Simulation summary

We ran PBEsol on HSE06 geometries on a carbon antisite on the silicon site complexed with a missing silicon atom in 4H-silicon carbide (4H polytype, charge -3, spin 1/2, on the hexagonal site of Si and the quasi-cubic site of Si, about Cs symmetry, nucleus: C with 1 C at 1.67 Å and 3 Si at 1.92 to 1.94 Å, 2.6 Å from the atom with the most spin, mean of 2 alike) and found that its carbon-13 contact hyperfine coupling is 15.3 MHz, its dipolar part of the ¹³C hyperfine interaction, (A∥ − A_iso)/2 is 1.69 MHz and its net unpaired spin inside the atomic Voronoi polyhedron is 0.014 electrons.